Q: What does LAK + Landauer transport give for H in bcc Mo (at the Σ3 (110) twist GB) (interstitial solute, 4.75×10¹⁴ atoms/cm²) (remark: the same calculation in r2SCAN missed its lab check on pure metals' clean boundaries; may not be converged)?
A: The impurity-induced excess boundary resistance (resistance × area) is 0.119 fΩ m², the RA product is 0.911 fΩ m², the mean electron reflection probability is 50.3 % and the G/A (Landauer) is 0.5522 ×10¹⁵ S/m².

Task: estimate the one-shot HSE06 on r2SCAN+rVV10 orbitals and geometries result for a free-standing (010) slab of polar orthorhombic (Pca21) HfO2 with 6 cation layers (polar axis ∥ c, biaxial strain ε = -1.5%, uncapped) (remark: not checked against measurements; the k-mesh can miss a band edge).
Answer: average ionization potential of the two surfaces 8.34 eV, Eea averaged over the two sides 3.01 eV and calculated energy gap (counting any surface states) 5.3 eV

Q: What does ωB97M-V//ωB97X-D3(BJ) give for gaseous P(tBu)⁻ (anion of: (tert-butyl)phosphorus)?
A: The spin degeneracy of the electronic ground state is 2.

Q: What does r2SCAN meta-GGA give for Al on Zr's site next to interstitial H in monoclinic ZrO2 (space group P21/c) (charge 0, C1 symmetry, local vibrational mode: the 2nd highest of 2, a bend or wag of H across its bond to O)?
A: The ¹⁶O → ¹⁸O isotope shift of the harmonic frequency for an O atom 0.97 Å from the defect H atom is -1.1 1/cm.

Task: estimate the ωB97X-D3(BJ) result for gaseous Rh(CO)(NO)⁺ (doublet, cation of: carbonyl(nitrosyl)rhodium).
Answer: zero-point vibrational energy (ZPVE) 0.394 eV, lowest harmonic vibrational wavenumber 65 1/cm and highest harmonic vibrational frequency 2287 1/cm

Task: estimate the CCSD(T)//PBE0-D3(BJ) result for the gas-phase reaction [Al(OH)3]2 → 2 Al(OH)3 (remark: not checked against measurements).
Answer: ΔH_298K of dissociation 243.5 kJ mol⁻¹

Task: estimate the r2SCAN+rVV10 result for wurtzite AlN containing 8.33 at.% scandium relative to total cations (0 GPa, Al44Sc4N48 quasirandom supercell, single configuration).
Answer: lattice constant a 3.142 Å and lattice constant c 4.987 Å

Task: estimate the r2SCAN meta-GGA result for P bound to the Ni vacancy in nickel monoaluminide (space group Pm-3m, cubic) (P coordination: 8 Al + 6 Ni, vacancy E_f included, P ref.: PH3 with H2 evolved, Ni ref.: pure element) (remark: not checked against measurements).
Answer: energy of solution ΔE_sol (ZPE not included) 2.27 eV and heat of solution with zero-point correction 2.07 eV

Q: What does r2SCAN+rVV10 give for wurtzite AlN containing 12.5 at.% boron relative to total cations (0 GPa, Al42B6N48 quasirandom supercell, single configuration) (remark: this method missed its lab check)?
A: The kt² is 4.5 %.

Q: What does rev-vdW-DF2 give for the reaction Rh(acac)(cod)* → Rh(CH3C(O)CHC(CH2)O)(cod)* + H* on Rh(111) (acac: acetylacetonate, cod: 1,5-cyclooctadiene) (remark: this method puts whole depositions too far uphill)?
A: The ΔEr (each adsorbed species calculated separately) is -0.30 eV.

Task: estimate the RPBE//rev-vdW-DF2 result for an adsorbate layer of C6H6 on Al3Ti(110) with Al termination (1.87 nm² surface supercell) (remark: not checked against measurements; at best metastable in rev-vdW-DF2; a forced packing, past saturation).
Answer: ΔE_ads per adsorbate (mean, 4.3 nm^-2, negative = exothermic) 2.42 eV

Task: estimate the PBE0-D3(BJ)//ωB97X-D3(BJ) result for the electron-attachment-induced cleavage of vapor-phase WI3 into neutral WI2 and the atomic iodine anion (remark: not checked against measurements).
Answer: reaction threshold energy from thermochemistry at 0 K 0.13 eV

Q: What does r2SCAN meta-GGA give for Ca3Al2Si2 (space group Immm) (r2SCAN structure, axes a < b < c)?
A: The resistivity–mean free path product for transport along a, constant-λ approximation is 22.7 ×10⁻¹⁶ Ω m², the ρ₀λ product along b (constant mean free path approximation) is 31.0 ×10⁻¹⁶ Ω m², the resistivity–mean free path product for transport along c, constant-λ approximation is 283 ×10⁻¹⁶ Ω m² and the ρ·λ (constant-MFP model, with ρ taken as 3/Tr σ) is 37.6 ×10⁻¹⁶ Ω m².

Task: estimate the r2SCAN+rVV10 result for Yb-doped tetragonal (P42/nmc) ZrO2 with Yb on 18.8% of cation sites and compensating vacancies on 4.69% of O sites (0 GPa, Zr26Yb6O61 quasirandom supercell, single configuration) (remark: nearer to cubic than to tetragonal).
Answer: mean Z* of Yb 3.93 e, mean Z* of Zr 5.35 e and mean Z* of O -2.67 e

Q: What does ωB97M-V give for the gas-phase reaction GaBr3 + NH3 → GaBr2(NH2) + HBr?
A: The size of the imaginary frequency along the reaction coordinate at the transition state is 119 1/cm, the breaking N-H bond length in the transition state is 1.828 Å, the breaking Ga-Br bond length in the transition state is 2.939 Å, the interatomic distance between bromine and hydrogen in the transition state, for the bond that forms is 1.476 Å and the interatomic distance between gallium and nitrogen in the transition state, for the bond that forms is 1.853 Å.

Task: estimate the r2SCAN+rVV10 result for Cd-substituted polar orthorhombic ZrO2 with Cd on 6.25% of cation sites and 3.12% of the O sites vacant to compensate it (stress-free, one Zr30Cd2O62 SQS, homogeneous ferroelectric reversal along the tetragonal-mediated path) (remark: not checked against measurements).
Answer: energy barrier to polarisation reversal, ΔEb 32.2 meV per formula unit, E_reversed − E_initial (dopants fixed in place) 25.6 meV per formula unit and Ps along c (ΔP/2) 44.7 μC/cm2

Q: What does r2SCAN meta-GGA give for an O atom (bonded to 1 Ga and 3 Zn at 1.83 to 2.15 Å) in a-InGaZnO4 obtained at a quenching rate of 270 K ps⁻¹ (defect-free quenched configuration #8) (remark: such values missed their lab check; a learned potential made the glass)?
A: The ¹⁷O QCC (C_Q) is -3.16 MHz and the electric-field-gradient (EFG) asymmetry η is 0.62.

Task: estimate the HSE06-D3(BJ)//r2SCAN+rVV10 result for the reaction Al(hfac)2* + F* → Al vacancy + AlF(hfac)2(g) at a top Al atom (originally bonded to 3 F and 3 O) on fluorinated α-Al2O3(0001), with 10.2 F per nm² (in a rebuilt form of the surface, 1.37 nm² cell) (remark: not checked against measurements; a state may be metastable; the starting site has a lower form; the surface has many rebuilt forms, and lower ones may exist).
Answer: etch product desorption energy 4.53 eV

Q: What does r2SCAN + spin-orbit coupling give for CaPt2Ge2 (space group P4/nmm, tetragonal) (relaxed using the r2SCAN functional)?
A: The mean Fermi velocity vF is 5.98 ×10⁵ m/s.

Q: What does r2SCAN+rVV10//rev-vdW-DF2 give for Ta(CH3O)3* → Ta(CH3O)2* + CH3O* on Si-terminated TaSi2(10-12) (remark: the same calculation in rev-vdW-DF2 missed its lab check; the surface itself rearranges; only an estimate, as no saddle converged)?
A: The forward barrier Ea,fwd, referenced to the adsorbed reactant is 0.76 eV.

Q: What does r2SCAN+rVV10 give for wurtzite Al0.75Sc0.25N in which Hf replaces 8.33% of the cations and C replaces 8.33% of the anions (0 GPa, Al32Sc12Hf4C4N44 quasirandom supercell, single configuration)?
A: The average effective coordination number of Al is 4.0, the d_mean(Al), bond length is 1.916 Å, the average effective coordination number of Hf is 4.2, the d_mean(Hf), bond length is 2.086 Å, the average effective coordination number of Sc is 4.1 and the d_mean(Sc), bond length is 2.099 Å.

Q: What does rev-vdW-DF2 give for the band of the bend of OH bonded to Hf and Si (the lower in wavenumber of 2 such; one mode per cell) at the reacting site before the step Hf-O-H* + ZrCl4 → Hf-O-ZrCl3* + HCl (earlier: HfCl4 binds at O-H and loses Cl as HCl, then H2O replaces the grafted group's Cl with OH, releasing HCl (three times)) on (101)-oriented alpha-cristobalite SiO2 with 4.9 Q3 Si-OH surface sites per nm² (1.6 nm² supercell) (remark: not checked against measurements; less sure, as it couples to atoms that were held)?
A: The IR band intensity per simulation cell (electric field along the surface normal) is 22 km/mol.

Q: What does LC-ωPBE-D3(BJ)/SMD//B3LYP-D4 give for the aqueous cleavage of the Si-O bond of Si-OH at a corner of the cube Si8O12, whose other corners bear H (a cluster model of SiO2) by HF with H3O⁺ (associative route in 1 M pre-associated etchant with 3 extra explicit solvent waters) (remark: this method missed its lab check; the change with temperature is unreliable)?
A: The log10 of the pseudo-first-order Eyring rate constant per bond in s⁻¹ at 80 °C and 1 mol/L preassociated etchant is 0.6.

Task: estimate the HSE06 hybrid DFT result for the Au_Zn defect in zincite (zinc oxide) (charge +2, spin 1/2, about Cs symmetry, nucleus: O with 1 Au at 2.03 Å and 3 Zn at 2.04 to 2.10 Å, 3.13 Å from the atom with the most spin).
Answer: principal component of A(¹⁷O) with the smallest absolute value 0.21 MHz, oxygen-17 hyperfine interaction tensor eigenvalue with the middle absolute value 2.12 MHz, largest-magnitude principal value of the ¹⁷O hyperfine tensor -9.25 MHz and core-polarization contribution to the ¹⁷O isotropic hyperfine coupling constant 1.78 MHz